Simulation summary

According to PET-OMat-S (machine-learned potential), a 2D form of InScSTe2 (-2% in-plane biaxial strain) has a frequency of the lowest Γ-point optical mode (negative values denote imaginary frequencies) of 26.51 cm⁻¹.